amorphous InGaZnO4 of low density (5.53 g/cm³), O atom (bonded to 4 In; 3.35 Å from the defect) at an O vacancy holding one H (charge -1; as H on metal; the missing O was bonded to 2 In and 1 Zn; nearest metals In at 2.0 Å, In at 2.1 Å, Zn at 2.7 Å, Zn at 3.5 Å and In at 3.6 Å) by HSE06 on r2SCAN geometries (remark: such values missed their lab check; a learned potential made the glass; it may ionize in a larger cell; metals trap two of the electrons, and in HSE06 such forms are almost never as stable as charge +1) → oxygen-17 quadrupolar coupling C_Q 2.68 MHz